DFT results

Crystal, Space group, Method, Calculated least direct gap [eV]
Rb2AgIrBr6, "P-3m1, trigonal", hybrid DFT (HSE06), 2.81
TlAuS2, "P4/mbm, tetragonal", hybrid DFT (HSE06), 1.28